amorphous indium gallium zinc oxide with an atomic ratio of In:Ga:Zn = 1:2:1, O atom (neighbours Ga at 1.89 Å (which has 4 O), Ga at 1.93 Å (4 O), Zn at 2.04 Å (4 O), Zn at 2.12 Å (4 O); 2.56 Å from the defect) at an O vacancy holding one H (charge +1; as H on metal; the missing O was bonded to 2 Ga and 1 Zn; nearest metals Ga at 1.7 Å, Zn at 2.2 Å, Ga at 2.9 Å, Ga at 3.0 Å and Zn at 3.3 Å) | HSE06 on r²SCAN geometries (remark: such values missed their lab check; a learned potential made the glass; includes a lasting rearrangement of the glass; the sign means little, as η is near 1) | quadrupole coupling C_Q of ¹⁷O 3.27 MHz | field-gradient asymmetry η 0.89
Br adsorbed on free-standing single-layer 2H-MoSe$_{2}$ | dielectric-dependent range-separated hybrid r²SCAN (remark: such values missed their lab check) | transition level above valence band (+1/0) 0.28 eV | transition level below conduction band (+1/0) 2.15 eV | transition level relative to the vacuum level (+1/0) -5.70 eV | transition level above valence band (0/-1) 1.27 eV | transition level below conduction band (0/-1) 1.17 eV | transition level relative to the vacuum level (0/-1) -4.72 eV
monoclinic hafnia (space group P2$_{1}$/c), C substituting for O complexed with La substituting for Hf, global-minimum configuration found for each charge state | r2SCAN (remark: the supercell may bias an open shell's anisotropy; not checked against measurements) | lowest principal value of the elastic dipole (positive if it expands the crystal) (charge -2, Fermi level at the valence band top) 21.2 eV | middle principal value of the elastic dipole (positive if it expands the crystal) (charge -2, Fermi level at the valence band top) 27.6 eV | highest principal value of the elastic dipole (positive if it expands the crystal) (charge -2, Fermi level at the valence band top) 35.2 eV
α-SiO$_{2}$(0001) (quartz) with 9.7 geminal Si–OH groups per nm², N atom (in C11H25HfN3; bonded to H, 2 C and Hf; donating an H bond to O; N-C 1.47 to 1.48 Å, N-Hf 2.39 Å) of reacted HfCp(NMe2)3 (turned into C11H25HfN3 (with H2 from the slab, on O)), adsorbate coverage of 0.70 per nm² | r²SCAN ΔSCF on r²SCAN+rVV10 geometries (remark: not checked against measurements; other products may be lower) | core-level N 1s binding-energy shift (relative to N bonded to 2 C and Hf in gaseous HfCp(NMe2)3, a mean over 3 such atoms) 3.25 eV | initial-state part of the N 1s shift (relative to N bonded to 2 C and Hf in gaseous HfCp(NMe2)3, a mean over 3 such atoms) 3.34 eV | final-state (screening) part of the N 1s shift (relative to N bonded to 2 C and Hf in gaseous HfCp(NMe2)3, a mean over 3 such atoms) -0.09 eV